{"compound": "unsupported (210) nanosheet comprising 8 cationic layers of antipolar Pbca-Hf₀.₅Zr₀.₅O₂", "system": "indexed on a 10.0 × 5.2 × 5.1 Å cell, Hf and Zr in alternate planes, with 3 H2O taken up on each face per 73 Å² cell", "method": "r2SCAN+rVV10", "remark": "not checked against measurements; sensitive to the arrangement of H", "mean bond length of OH bound to 3 cations (at the face with the higher vacuum level) [Å]": 2.29, "mean Bader charge of OH bound to 3 cations (at the face with the higher vacuum level) [e]": -0.70}
{"compound": "a free-standing (110) film of 8 cation layers cut from monoclinic (P21/c) HfO2", "system": "with 3 HCl taken up on each face per 38 Å² cell", "method": "r2SCAN+rVV10", "remark": "not checked against measurements", "mean bond length of OH bound to 3 cations (at the surface) [Å]": 2.25, "mean Bader charge of OH bound to 3 cations (at the surface) [e]": -0.67, "mean bond length of H2O bound to 1 cation (at the surface) [Å]": 2.14, "mean Bader charge of H2O bound to 1 cation (at the surface) [e]": -0.01}